Task: estimate the r²SCAN result for the In6Ba (201) surface (space group P4/nbm).
Answer: WF 3.75 eV

Q: What does r²SCAN give for the BiZr8 (331) surface (space group Cmcm)?
A: The WF is 3.81 eV.

Q: What does r²SCAN give for the (111) surface of B2 AuZn (space group Pm-3m)?
A: The WF is 4.59 eV.

Q: What does DFT-LDA give for the A15 IrMo3 (210) surface?
A: The WF is 4.78 eV.

Task: estimate the r²SCAN result for the Ga2Mn (100) surface (space group P4/mmm).
Answer: WF 4.06 eV

Task: estimate the r²SCAN+rVV10 result for the In7Pt2Nd (116) surface (space group I4/mmm).
Answer: WF 4.20 eV

Q: What does r²SCAN give for the Ti2HfC (010) surface (space group Cmmm)?
A: The WF is 3.19 eV.

Q: What does r²SCAN give for the ReWTa2 (211) surface (space group Fm-3m)?
A: The WF is 4.14 eV.

Task: estimate the r²SCAN result for the GdLa2O3 (001) surface (space group Immm).
Answer: WF 2.38 eV

Q: What does r²SCAN give for the C54 TiGe2 (131) surface (space group Fddd)?
A: The WF is 4.32 eV.

Task: estimate the r²SCAN result for the GaPt5Mn2 (010) surface (space group Pbam).
Answer: WF 4.90 eV

Q: What does GGA-PBEsol give for the V5Ti (111) surface (space group C2/m)?
A: The WF is 4.21 eV.

Task: estimate the r²SCAN result for the Co5B16 (201) surface (space group Pmma) (NSP calculation).
Answer: WF 4.92 eV

Task: estimate the r²SCAN+rVV10 result for the (100) surface of AgTe5 (space group Cmcm).
Answer: WF 4.97 eV

Task: estimate the r²SCAN result for the (310) surface of Zr2Ir (space group I4/mcm).
Answer: WF 3.58 eV

Q: What does r²SCAN give for the BeFe2 (101) surface (space group I4/mcm)?
A: The WF is 4.42 eV.